Compound; Symmetry; Case; Method; Remark; Result
Pd3Fe (11-20) surface; R-3m; 4.1 Å slab; r2SCAN meta-GGA; -; surface energy 1.81 J/m2
Bi2Se3O10; C2/c; Br_Se (4-fold site), on 1 of 6 sublattice sites; mBEEF; -; "net spin moment of the cell 1 μB; largest spin moment on one atom 0.096 μB"
PtCs2F4Cl2 (100) surface; I4/mmm; 10.4 Å slab; DFT-LDA; -; calculated band gap 1.97 eV
SnSc5Te5 (100) surface; C2/m; 6.1 Å slab; HSE06 hybrid DFT; -; density of states within about 0.2 eV of the Fermi level 0.286 states/eV per atom
WTi2; P-3m1; neutral Ti_W, titanium-rich, 27 atoms/cell; HSE06 hybrid DFT; doubtful: it includes the strain energy of another functional's geometry; formation energy 0.38 eV
In5As4Sb; Imm2; (100) surface, 4.4 Å film; HSE06 hybrid DFT; -; calculated smallest direct gap 2.087 eV
RhCs4O4 (100) surface; I4/m; 8.6 Å slab; DFT (PBEsol); not the ground state; electron affinity 1.54 eV
NiNb8 (100) surface; I4/mmm; 9.6 Å slab; PET-OMat-S (machine-learned potential); -; surface energy 2.45 J/m2
C-type Lu2Si2O7; -; Nb_Si, on 1 of 6 sublattice sites; r2SCAN meta-GGA; -; net spin moment of the cell 1 μB
AgKF5; C2/m; -; DFT (PBEsol); -; volume 15.4 Å³/atom
CrPS3Te; C2/m; sheet, 2-layer slab; HISS; -; largest spin moment on one atom 3.042 μB
Pb3SnMo12; Fm-3; -; PET-OMat-S (machine-learned potential); -; "shear modulus (Hill average) 87.55 GPa; Young's modulus (Hill average) 228.2 GPa; highest zone-centre vibration of the computed cell 237.9 cm⁻¹; energy of mixing from Mo3Sn and Mo3Pb in the Pm-3n structure 0.625 meV/atom; Poisson's ratio (Hill average) 0.303; longitudinal speed of sound in a polycrystal 5.201 km/s"
Ti3Ta5Si8; Cm; -; PET-OMAD-S (machine-learned potential); -; volume 14.8 Å³/atom
Al6NiRh3 (11-20) surface; P3m1; 4.1 Å slab; WC; -; calculated band gap 0.00 eV
CoTiSi; P-62m; Mn_Ti, on 1 of 9 sublattice sites; r2SCAN meta-GGA; -; "density of states within about 0.4 eV of the Fermi level 0.604 states/eV per atom; spin polarisation near the Fermi level 3.95 %; net spin moment of the cell 5.011 μB; largest spin moment on one atom 3.396 μB"
W3Se5S; Cm; -; DFT-LDA; doubtful: it includes the strain energy of another functional's geometry; energy of mixing from WS2 and WSe2 in the R3m structure 0.355 meV/atom
SnPt4La2Si3; C222; Ga_Si (5-fold site), on 1 of 9 sublattice sites; MS-PBEl; -; density of states within about 0.4 eV of the Fermi level 0.469 states/eV per atom
Sr2GeO4; P21/c; Bi_Sr (8-fold site), on 1 of 8 sublattice sites; r2SCAN meta-GGA; doubtful: differences from other cells or methods may come from unequal k-meshes, smearings or other settings; largest spin moment on one atom 0.236 μB
Al5InP2As4; P1; -; M06-2X; -; calculated band gap 3.90 eV
orthorhombic SiS2; Ibam; Pt_Si, on 1 of 16 sublattice sites; M06-SX; -; "calculated widest gap near the Fermi level 2.320 eV; calculated gap between filled and empty levels 2.320 eV"
Ga4SiO8; C2/m; -; MACE-MPA-0 (machine-learned potential); -; volume 10.9 Å³/atom
InSbSe; Cm; sheet, 2-layer slab; HSE03; -; calculated smallest direct gap 1.644 eV
Ra2TeH2 (101) surface; I4/mmm; 4.2 Å slab; HSE06 hybrid DFT; -; surface energy 0.39 J/m2
In2ZnMg6; P-62m; Cd_Mg (12-fold site), on 1 of 18 sublattice sites; HSE06 hybrid DFT; doubtful: it includes the strain energy of another functional's geometry; substitution energy 0.07 eV